First-principles data

| Crystal | System | Theory | Remark | Result |
|---|---|---|---|---|
| H-terminated Si(110) (apart from the reaction site) | band of the scissor of SiH2 bonded to Cl and Ge (one mode per cell) at the reacting site after the step SiH2Cl2(g) → SiH2Cl* + Cl* (at two bonded surface atoms (bare Si and bare Ge)), 1.3 nm² surface cell | PBEsol | not checked against measurements; the product may have lower forms | surface-normal component of the infrared intensity per cell 4.7 km/mol |
| bare (-111) surface of monoclinic HfO2 | surface Hf atom (bonded to 6 O, and to N of the adsorbate; 0.8 Å below the adsorbate-free surface's top heavy atom) beside intact adsorbed SiH3(NiPr2), surface concentration Γ = 0.76 nm⁻² | r²SCAN+rVV10 | at best metastable, as a reacted form is lower | smallest bonded Hf–O distance 2.03 angstrom; longest Hf-O bond distance 2.30 angstrom; bond length between surface Hf and adsorbate N 2.49 angstrom |
| α-cristobalite SiO2(101) with single silanols (one OH per surface Si) at 4.9 per nm² | reaction O-Ni(C5H5)* + HCOOH → O-Ni(O2CH)* + CpH (co-reactant's ligand exchange; following O-H* + NiCp2 → O-Ni(C5H5)* + CpH; the grafted Ni is bonded to one O of the surface), 1.63 nm² supercell | r²SCAN+rVV10 | not checked against measurements | adsorption energy of the reactant before it reacts (negative values mean binding) -0.93 eV; reaction energy from separated reactants to separated products 0.81 eV; reaction energy ΔE, separated reactants → separated products, at the most favorable site found 0.07 eV; reaction energy from separated reactants to adsorbed products, before desorption -0.71 eV; desorption energy E_des (gaseous product) 1.51 eV |